{"compound": "BaSn₃", "space_group": "R3̄m, #166", "method": "r²SCAN", "Ba 5p PDOS per atom integrated over occupied states": 6.0, "occupied Ba 5p band centre relative to EF [eV]": -13.94, "Sn 5s PDOS per atom integrated over occupied states": 1.7, "occupied Sn 5s band centre relative to EF [eV]": -6.85, "Sn 5p PDOS per atom integrated over occupied states": 2.7, "occupied Sn 5p band centre relative to EF [eV]": -2.58}
{"compound": "SmIr₄B₄", "space_group": "P4₂/n, #86", "method": "r²SCAN", "C16 [GPa]": 33.0}
{"compound": "C15H16N2O3", "space_group": "P-1", "method": "r2SCAN+rVV10", "mean atoms-in-molecules (AIM) basin volume for C [Å^3]": 9.5, "mean atoms-in-molecules (AIM) basin volume for H [Å^3]": 6.4, "mean atoms-in-molecules (AIM) basin volume for O [Å^3]": 16.0, "mean atoms-in-molecules (AIM) basin volume for N [Å^3]": 11.4}
{"compound": "Lu₂TlC", "space_group": "P6₃/mmc, #194", "method": "r²SCAN", "main component Vzz of the EFG tensor at C [×10²¹ V/m²]": 0.54, "quadrupole asymmetry parameter for carbon": 0.00}
{"compound": "CaAlSiH", "space_group": "P3m1", "method": "r²SCAN", "me* in the ab plane [mₑ]": 0.25, "electron effective mass along the c axis [mₑ]": 1.5}
{"compound": "Y₃RuPt₂", "space_group": "P4/mmm, #123", "method": "r²SCAN", "CIE 1976 lightness": 78, "colour parameter a*": 3, "b* coordinate in CIELAB colour space": 12, "chroma C*": 12}
{"compound": "RaSrCrAmO₆", "space_group": "C2/c, #15", "method": "r2SCAN+U shifted to the HSE06 gap", "RI (long-wavelength limit)": 2.25, "high-frequency dielectric constant ε∞": 5.08, "index of refraction n for 589 nm light": 2.39, "long-wavelength birefringence": 0.005, "birefringence at 589 nm": 0.008, "photon energy hν at the 1 per micron onset of direct absorption [eV]": 2.57}
{"compound": "C₂₈H₂₆N₄NiS₄", "space_group": "P1̄, #2", "method": "HSE", "calculated minimum vertical gap between the valence and conduction bands [eV]": 3.47, "calculated E_gap with SO coupling [eV]": 3.46}
{"compound": "YCuSnTeSe₂", "space_group": "Cmcm, #63", "method": "r2SCAN+rVV10", "me* (DOS) [mₑ]": 1.0, "Nc at 300 K [cm^-3]": 2.5e+19, "energy separation between the two lowest conduction bands [eV]": 0.26, "hole mass [mₑ]": 0.48, "valence band DOS mass [mₑ]": 0.66, "effective density of states in the valence band at 300 K [cm^-3]": 1.3e+19}
{"compound": "LiUI₄Cl₂", "space_group": "C2, #5", "method": "r2SCAN+rVV10 shifted to the HSE06 gap", "principal refractive index at 589 nm (35° from a)": 2.17, "RI at 589 nm (along b)": 2.73, "refractive index (589 nm, 50° from c)": 2.93}
{"compound": "Sc6Rh2Al", "space_group": "Immm", "method": "r²SCAN", "hyperbolic bandwidth [eV]": 0.00, "mean imaginary dielectric constant ε₂ due to interband transitions at wavelengths of 800 to 2500 nm": 42}
{"compound": "MgCu2-type PrOs₂", "method": "r²SCAN", "plasma frequency [eV]": 4.10, "root-mean-square Fermi velocity [×10⁵ m/s]": 3.24, "interconnect figure of merit ρλ [×10⁻¹⁶ Ω m²]": 10.9}
{"compound": "SrNi4B", "space_group": "P6/mmm", "method": "r²SCAN", "DOS at EF [per eV per atom]": 0.50}
{"compound": "Mn₃Fe(PO₄)₄", "space_group": "Pm, #6", "method": "r2SCAN+U", "effective mass of electrons [mₑ]": 2.30}
{"compound": "Sr₂Pt₄Ga₃Ge", "space_group": "P4̄m2, #115", "method": "r²SCAN", "plasma frequency [eV]": 4.45, "root-mean-square Fermi velocity [×10⁵ m/s]": 5.76, "interconnect figure of merit ρλ [×10⁻¹⁶ Ω m²]": 15.2, "ħω_p,min [eV]": 2.71, "maximum plasma frequency [eV]": 5.11, "product of resistivity and electron mean free path along the most favourable axis [×10⁻¹⁶ Ω m²]": 11.8}
{"compound": "BaAu₂As₂", "space_group": "P2₁/m, #11", "method": "r²SCAN", "mean imaginary dielectric constant ε₂ due to interband transitions at wavelengths of 800 to 2500 nm": 25}